Calculated properties

With rSCAN, we obtain for In2AlGaN4 (Pm, No. 6) (remark: doubtful: it includes the strain energy of another functional's geometry) a mixing energy relative to InGaN2 and InAlN2 in the Pmn21 structure of 1.187 meV/atom.